DFT results

Formula & Symmetry & System & Method & Result \\
\hline
WVS4 & Pmmn & sheet, 1 layer & rev-vdW-DF2 & mean nearest-neighbour (NN) spacing 2.367 Å; distance between the outermost atomic planes 3.060 Å; a 3.168 Å; unit-cell parameter b 5.502 Å \\
2H-Te2W & - & ultrathin sheet, 2 layers thick & rVV10 & mean nearest-neighbour (NN) spacing 2.767 Å; distance between the outermost atomic planes 10.80 Å; average layer-to-layer distance 7.136 Å \\
orthorhombic ordered AlP0.2As0.6Sb0.2 & #44 & (010) surface plane, 8.2 Å thick film & DFT (PBE) & mean nearest-neighbour (NN) spacing 2.454 Å; geometric slab thickness excluding atomic radii 6.893 Å; shortest interatomic distance d_min 2.354 Å \\
orthorhombic CuS3Ta & #62 & (001) surface plane, 11.7 Å thick film & DFT (PBEsol) & mean nearest-neighbour (NN) spacing 2.264 Å; geometric slab thickness excluding atomic radii 9.637 Å; shortest interatomic distance d_min 2.244 Å \\
monoclinic Ga3Pd7 & #12 & (010) surface plane, 4.1 Å thick film & DFT (PBE) & mean nearest-neighbour (NN) spacing 2.527 Å; geometric slab thickness excluding atomic radii 2.865 Å; shortest interatomic distance d_min 2.498 Å \\
Li6TeO6 & R-3 & (10-11) surface, 5.0 Å film & DFT (PBE) & mean nearest-neighbour (NN) spacing 1.895 Å; geometric slab thickness excluding atomic radii 3.410 Å; shortest interatomic distance d_min 1.861 Å \\
MnPdTe2 & P-3m1 & (11-20) surface, 6.2 Å film & DFT (PBEsol) & mean nearest-neighbour (NN) spacing 2.642 Å; geometric slab thickness excluding atomic radii 4.213 Å; shortest interatomic distance d_min 2.627 Å \\
tetragonal CuInTe2 & #122 & (110) surface plane, 4.5 Å thick film & r2SCAN meta-GGA & mean nearest-neighbour (NN) spacing 2.585 Å; geometric slab thickness excluding atomic radii 2.767 Å; shortest interatomic distance d_min 2.512 Å \\
marcasite-type P2Ru & #58 & (110) surface plane, 7.7 Å thick film & DFT (PBEsol) & mean nearest-neighbour (NN) spacing 2.316 Å; geometric slab thickness excluding atomic radii 6.385 Å; shortest interatomic distance d_min 2.191 Å \\
TiSnSe4 & Imma & (110) surface, 7.8 Å film & DFT (PBEsol) & mean nearest-neighbour (NN) spacing 2.513 Å; geometric slab thickness excluding atomic radii 6.014 Å; shortest interatomic distance d_min 2.416 Å \\
monoclinic Se6SnTa2 & #12 & ultrathin sheet, 2 layers thick & PBE+D3(BJ) & mean nearest-neighbour (NN) spacing 2.637 Å; distance between the outermost atomic planes 9.910 Å; average layer-to-layer distance 5.857 Å \\
rhombohedral ordered In0.5Ga0.5S & #160 & ultrathin sheet, 2 layers thick & PBE+D3(BJ) & mean nearest-neighbour (NN) spacing 2.447 Å; distance between the outermost atomic planes 12.84 Å; average layer-to-layer distance 7.898 Å \\
tetragonal CoHfNiSi2 & #119 & (100) surface plane, 7.4 Å thick film & r2SCAN meta-GGA & mean nearest-neighbour (NN) spacing 2.297 Å; geometric slab thickness excluding atomic radii 5.952 Å; shortest interatomic distance d_min 2.178 Å \\
Na2Pt & P63/mmc & (10-10) surface, 8.5 Å film & DFT (PBEsol) & mean nearest-neighbour (NN) spacing 2.755 Å; geometric slab thickness excluding atomic radii 9.704 Å; shortest interatomic distance d_min 2.691 Å \\
hexagonal C2MoSi & #186 & (11-20) surface plane, 6.2 Å thick film & DFT (PBE) & mean nearest-neighbour (NN) spacing 1.891 Å; geometric slab thickness excluding atomic radii 4.774 Å; shortest interatomic distance d_min 1.816 Å \\
hexagonal PW & #187 & (11-20) surface plane, 6.4 Å thick film & DFT (PBEsol) & mean nearest-neighbour (NN) spacing 2.407 Å; geometric slab thickness excluding atomic radii 5.182 Å; shortest interatomic distance d_min 2.365 Å \\
orthorhombic FeMnP2 & #31 & (010) surface plane, 10.4 Å thick film & DFT (PBEsol) & mean nearest-neighbour (NN) spacing 2.232 Å; geometric slab thickness excluding atomic radii 9.570 Å; shortest interatomic distance d_min 2.223 Å \\
AgCu & C2/m & (001) surface, 17.2 Å film & r2SCAN meta-GGA & mean nearest-neighbour (NN) spacing 2.578 Å; geometric slab thickness excluding atomic radii 15.70 Å; shortest interatomic distance d_min 2.474 Å \\
monoclinic Hf2S6Ti & #12 & ultrathin sheet, layer number N = 1 & PBE+D3(BJ) & mean nearest-neighbour (NN) spacing 2.476 Å; distance between the outermost atomic planes 2.961 Å; a 3.540 Å; unit-cell parameter b 18.36 Å \\
orthorhombic FeMnNiPd & #40 & (100) surface plane, 4.3 Å thick film & DFT (PBE) & mean nearest-neighbour (NN) spacing 2.433 Å; geometric slab thickness excluding atomic radii 2.453 Å; shortest interatomic distance d_min 2.343 Å \\
orthorhombic O8Si3Zr & #65 & (100) surface plane, 9.1 Å thick film & DFT (PBEsol) & mean nearest-neighbour (NN) spacing 1.772 Å; geometric slab thickness excluding atomic radii 8.478 Å; shortest interatomic distance d_min 1.676 Å \\
monoclinic ordered Sn0.5Ge0.25Si0.25 & #8 & (010) surface plane, 11.0 Å thick film & DFT (PBEsol) & mean nearest-neighbour (NN) spacing 2.632 Å; geometric slab thickness excluding atomic radii 8.620 Å; shortest interatomic distance d_min 2.489 Å \\
ordered WTe0.75Se1.25 & - & ultrathin sheet & DFT (PBEsol) & mean nearest-neighbour (NN) spacing 2.571 Å; distance between the outermost atomic planes 3.781 Å; a 6.706 Å; unit-cell parameter b 11.59 Å; mean bond length at the Te site for 3-fold coordination 2.710 Å; mean bond length at the Se site for 3-fold coordination 2.529 Å \\
cerussite (PbCO3) & Pnma & (010) surface, 7.9 Å film & DFT (PBE) & mean nearest-neighbour (NN) spacing 1.530 Å; geometric slab thickness excluding atomic radii 7.353 Å; shortest interatomic distance d_min 1.256 Å \\